First-principles data

formula  symmetry  case  functional  result
Ca3SiO  Pm-3m  As substituting for Si, 1 in 7  DFT-r2SCAN  a-axis lattice constant 4.690 Å; doped-site bond distance d_avg, averaged over the 12 nearest neighbours 3.349 Å; relative change in mean atomic volume -0.386 %
(001)-oriented CdRb2Cl2Br2 surface  I4/mmm, no. 139  8.4 Å film  BEEF-vdW  E_vac − E_VBM 6.15 eV
Ti5Se4  I4/m, no. 87  Mg-for-Ti substitution (MgTi) (12-fold site), 1 in 15  optB88-vdW  DOS within ~0.4 eV of E_F 0.752 states/eV per atom
rhombohedral barium bismuthate  -  iridium atom occupying a bismuth lattice site (site 2 of 2), sublattice concentration 1/8  BEEF-vdW  total spin moment m_s of the cell 2 μ_B; largest local magnetic moment (spin contribution) 1.179 μ_B
CoNiCu2  P3m1  -  DFT-r2SCAN  DOS within ~0.4 eV of E_F 0.631 states/eV per atom; spin polarization near E_F -44.71 %; largest local magnetic moment (spin contribution) 1.901 μ_B
(101)-oriented AuMoV2 surface  P4/nmm, no. 129  9.0 Å film  DFT-r2SCAN  surface energy σ 2.55 J/m2
Pb2Se5  P1, no. 1  neutral Pb self-interstitial (Pb_i), 35-atom cell  BEEF-vdW  computed largest energy gap near the Fermi level 0.553 eV; computed E_gap (HOMO-LUMO) 0.553 eV
In2Au4Pd  Cmmm, no. 65  neutral In-on-Au antisite defect (InAu) (site 2 of 2), 28-atom cell  DFT-PBEsol  DOS within ~0.4 eV of E_F 0.372 states/eV per atom